Crystal	Space group	Case	Method	Remark	Result
SiClI3 adsorbed on the Si-terminated TaSi2(10-12) surface	-	-	optB88-vdW//rev-vdW-DF2	the same calculation in rev-vdW-DF2 missed its lab check	adsorption energy (negative if bound) -0.79 eV; formation energy (against HCl(g), SiH4(g), HI(g) and H2(g)) -3.62 eV
homogeneous gas-phase protolytic reaction between SiHCl3 and HCOOH producing SiHCl2OCHO and HCl	-	-	ωB97X-D3(BJ)	-	Si-Cl distance (reacting bond in the first reactant) 2.03 Å; Si-Cl Mayer bond order (reacting bond in the first reactant) 1.22; Hirshfeld charge on the Si in the first reactant 0.35 e; H-O distance (reacting bond in the second reactant) 0.97 Å; H-O Mayer bond order (reacting bond in the second reactant) 0.95
SiCl2 adsorbed on H-terminated Si(100)-(2×1) with one H per dimer atom	-	coverage 0.85 per nm², reacted: its Si on 2 Si, inserted into a surface bond, and in the surface 1 Si-Si bond opened	HSE06-D3//r²SCAN+rVV10	not checked against measurements; other products may be lower	reactive adsorption energy from the gas (negative if exothermic) -1.16 eV
amorphous In-Ga-Zn oxide (In:Ga:Zn = 3:1:2)	-	O atom (bonded to 2 In and 2 Zn; 3.08 Å from the defect) at an O vacancy (charge 0; the missing O was bonded to 1 In, 1 Ga and 2 Zn; nearest metals Ga at 1.8 Å, Zn at 1.9 Å, Zn at 2.4 Å, In at 2.5 Å and In at 3.4 Å)	DFT-r2SCAN	such values missed their lab check; a learned potential made the glass	quadrupole coupling C_Q of ¹⁷O 2.18 MHz; field-gradient asymmetry η 0.86
gas-phase dissociative electron attachment e⁻ + InH2(SiMe3) → InH(SiMe3) + H⁻	-	-	PBE0-D3(BJ)//ωB97X-D3(BJ)	not checked against measurements	thermochemical threshold energy at 0 K 2.24 eV
trivalent silicon defect bonded to two Si atoms and one O atom near the interface of La-doped HfO2/SiO2 on Si(001)	-	d = 0.4 Å into Si, interface 4: lower Si(001)/SiO2	DFT-HSE06	one site in one model	net spin moment (charge state -1) 0.00 μB; length of the Si atom's shortest bond, to O (charge state -1) 1.716 Å; intrinsic atomic orbital (IAO) charge of the Si atom (charge state -1) 0.23 e
P substituting for Al at the Σ3 (112)[1-10] symmetric tilt grain boundary in CsCl-type NiAl	-	solute coverage of 1.24 nm⁻²	LAK + Landauer transport	the same calculation in r2SCAN missed its lab check on pure metals' clean boundaries; may not be converged	specific resistance added to the clean boundary's 0.072 fΩ m²; specific resistance 0.378 fΩ m²; mean electron reflection probability 28.3 %; Landauer conductance per area 0.7497 ×10¹⁵ S/m²
gas-phase dissociative electron attachment e⁻ + Hf(NMe2)2(OEt) → Hf(NMe2)2⁻ + OEt	-	-	B2GP-PLYP-D3(BJ)//ωB97X-D3(BJ)	not checked against measurements; a structure keeps a stray imaginary mode	thermochemical threshold energy at 0 K 5.06 eV
gaseous RuF2(OH)	-	name: difluoro(hydroxo)ruthenium	B2GP-PLYP-D3(BJ)//ωB97X-D3(BJ)	not checked against measurements; a ground state's spin is unsure	adiabatic electron affinity 2.41 eV
amorphous Si3N4 with 4.3 NH2 and 4.3 NH per nm²	-	tetrakis(tert-butoxo)hafnium adsorbed, 2.33 nm² cell	r²SCAN+rVV10	not checked against measurements; one patch of a glass that a learned potential made; the slab has a lower form	molecular adsorption energy (negative if bound) -1.50 eV
interstitial H near the interface of SiO2 on Si(111)	-	2.5 Å into the Si from interface 2, bonded to 2 Si at charge +1, bonded to 1 Si at charge -1	DFT-HSE06	one site in one model; this method missed its lab check	isotropic Si-29 hyperfine coupling of the atom with the most spin (charge state 0) -97.1 MHz
bare RuAl(110)	-	S atom (in FS; bonded to F, and to 2 Ru of the surface) of reacted SF4 (split into FS (on Ru), F (on Al) and 2 × F (on Al and Ru)), coverage 1.00 per nm²	RPBE ΔSCF on r²SCAN+rVV10 geometries	not checked against measurements; other products may be lower	core-level S 2p3/2 binding-energy shift (relative to S bonded to 4 F in gaseous SF4, after adding the adsorbate-free surface's work function) -9.39 eV
amorphous SiO2 with 4.1 OH per nm²	-	reaction O-H* + O-SiH(NMe2)2* → (O)2SiH(NMe2)* + HNMe2 (later ligand exchange; following O-H* + SiH(NMe2)3 → O-SiH(NMe2)2* + HNMe2; the grafted Si is bonded to one O of the surface), 1.45 nm² cell	r²SCAN+rVV10	this method missed its lab check on barriers; one patch of a glass that a learned potential made	activation barrier 0.53 eV; reverse barrier (from the adsorbed products) 0.65 eV
the gas-phase abstraction Pt(MeCp)(CH3)3 + NH2 → Pt(cyclo[C(CH2)CHCHCHCH])(CH3)3 + NH3	-	-	ωB97X-D3(BJ)	-	C-H distance (reacting bond in the first reactant) 1.10 Å; C-H Mayer bond order (reacting bond in the first reactant) 0.95; Hirshfeld charge on the Pt in the first reactant 0.49 e; Hirshfeld charge on the C at the reaction site in the first reactant -0.11 e
clean Ru(0001) vs. amorphous HfO2 with 6.7 OH/nm²	-	initial uptake of bis(ethylcyclopentadienyl)ruthenium after the inhibitor (dimethylamino)trimethylsilane (100 Pa; a full layer wherever it stays), 10 Pa precursor partial pressure	transition-state theory on r²SCAN+rVV10 (no better than guessing on published processes)	this method missed its lab check on sticking probabilities; first steps on ideal surfaces, not a film's selectivity; one patch of a glass that a learned potential made; this approach missed its lab check on selectivity; uptake on HfO2 is rough; uptake on Ru(0001) is rough	log10 of the uptake rate on Ru(0001) over that on HfO2 (150 °C) 27.7; log10 of the uptake rate on Ru(0001) over that on HfO2 (250 °C) 22.3
second transition state in the aqueous cleavage of the Ga-O bond of Ga(OH)2(H2O)-OIn(OH)2(H2O) (a cluster model of an oxide of In, Ga, Zn or Sn, such as IGZO or ITO) by HCl	-	3 further explicit waters, etchant at 1 mol/L, its parts already together, a path on which the metal first binds the new group; at this point: Ga-O breaks	ωB97M-V/SMD//B3LYP-D4	-	Ga-O Wiberg bond order (bond to the leaving group) 0.09; intrinsic atomic orbital charge on the central Ga 1.19 e; intrinsic atomic orbital charge on the leaving O -0.94 e
dissociative attachment of a free electron to WOS2 (gas phase, products WOS⁻ and S)	-	-	B2GP-PLYP-D3(BJ)//ωB97X-D3(BJ)	not checked against measurements	thermochemical threshold energy at 0 K 2.86 eV
atomic N adsorbed on clean Mo(110)	-	adsorbate surface density 0.89 × 10¹⁸ m⁻²	r²SCAN+rVV10	-	shortest bond from adsorbate N to surface Mo 1.95 Å
gaseous C3H11Si3 (SMILES [CH]1[SiH2]C[SiH2]C[SiH2]1)	-	-	ωB97M-V//ωB97X-D3(BJ)	not checked against measurements	adiabatic electron affinity 1.88 eV
Al vacancy on the Al-terminated (001) surface of Os2Al3-type Ru2Al3	-	most stable bulk-truncated termination	DFT-r2SCAN	not checked against measurements; uses lower magnetic states in which it wasn't relaxed	Vineyard attempt frequency 11 THz; magnitude of the saddle's imaginary frequency 3.6 THz
the third transition state in the aqueous cleavage of the Si-O bond of Si(OPO(OH)2)(OSiH3)2-OSiH3 (a cluster model of SiO2) by H3PO4	-	3 further explicit waters, etchant at 1 mol/L, associative path; at this point: Si-O breaks	ωB97M-V/SMD//B3LYP-D4	-	Si-O Wiberg bond order (bond to the leaving group) 0.25; intrinsic atomic orbital charge on the central Si 1.90 e; intrinsic atomic orbital charge on the leaving O -0.84 e
gas-phase reaction ZnH(CF3) → Zn(CF3) + H	-	-	PBE0-D3(BJ)	-	bond dissociation enthalpy at 298 K 313.1 kJ/mol; reaction entropy at 298 K and 1 bar 117 J/(mol K)
monoclinic (P21/c) ZrO2 with Al on 12.5% of the cation sites, Si on 6.25% of the cation sites and compensating vacancies on 3.12% of the O sites	-	stress-free, one quasi-random Zr26Al4Si2O62 cell	r²SCAN+rVV10	-	effective coordination number of Al 5.0; mean bond length of Al 1.884 Å; effective coordination number of Zr 6.3; mean bond length of Zr 2.119 Å; effective coordination number of Si 4.6; mean bond length of Si 1.738 Å
S substituting for Rh at the Σ5 (310)[001] symmetric tilt grain boundary in RhAl with the CsCl structure	-	1 solute atom per 0.84 nm²	RPBE	not checked against measurements	segregation energy from a substitutional site in bulk RhAl (negative if bound) (most stable site) -1.87 eV
AlH(CH3)I adsorbed on Al-terminated θ-CuAl2(001)	-	-	detailed balance with unit sticking on optB88-vdW//rev-vdW-DF2	the same calculation in rev-vdW-DF2 missed its lab check on binding energies	log10 of the desorption rate constant in s⁻¹ (200 °C) -2.1; log10 of the desorption rate constant in s⁻¹ (300 °C) 1.3; log10 of the desorption rate constant in s⁻¹ (400 °C) 3.6
NbRuP	Pnma	r2SCAN structure, axes b < a < c	DFT-r2SCAN	-	mean Fermi velocity 3.21 ×10⁵ m/s
clean (110) facet of W	-	(tert-butylimido)tris(dimethylamido)tantalum adsorbed on a full inhibitor layer of aniline (bound by aniline → C6H6N* + ½ H2; 2.0 per nm²), less one molecule per cell,, supercell area of 1.48 nm²	rev-vdW-DF2//r²SCAN+rVV10	not checked against measurements	molecular adsorption energy (negative if bound) -1.99 eV
CH3CH(CH3)OH(a) → CH3CH(CH3)O(a) + H(a) on the Ir(111) surface with a preadsorbed fluorine density of 11.6 atoms/nm²	-	A = 1.03 nm²	RPBE//rev-vdW-DF2	-	activation barrier from the adsorbed reactant 1.55 eV; energy of the transition state less that on the clean surface, both relative to the gas -0.21 eV
gaseous GaCl(OH)2⁺	-	doublet, cation of: chlorodihydroxogallium	ωB97X-D3(BJ)	-	zero-point energy 0.709 eV; lowest harmonic wavenumber 70 cm-1; highest harmonic wavenumber 3853 cm-1
H transfer from adsorbed H2O2 to adsorbed acac, giving Hacac* + OOH*, on Rh(111)	-	Hacac: acetylacetone (enol), acac: acetylacetonate	harmonic transition-state theory on rev-vdW-DF2	this method missed its lab check on barriers; the path may rise further; only an estimate, as no saddle converged	log10 of the forward rate constant in s⁻¹ (200 °C, per site at unit coverages) 13.0; log10 of the forward rate constant in s⁻¹ (300 °C, per site at unit coverages) 12.9; log10 of the forward rate constant in s⁻¹ (400 °C, per site at unit coverages) 12.8
ordered Sc0.125Al0.875N	No. 8	C interstitial (C_i), atomically ordered alloy, each species in equilibrium with its pure elemental phase	r²SCAN with HSE06 band edges	a lower state may be missing; not checked against measurements	formation energy with Fermi level in mid gap 5.23 eV; most stable charge with Fermi level in mid gap 1 e
m-zirconia	-	Mg interstitial (Mg_i)	r²SCAN with HSE06 band edges + a polaron self-interaction correction	a lower state may be missing; such peaks were too low in GaN	emission peak if radiative (hole capture at charge +1) 3.56 eV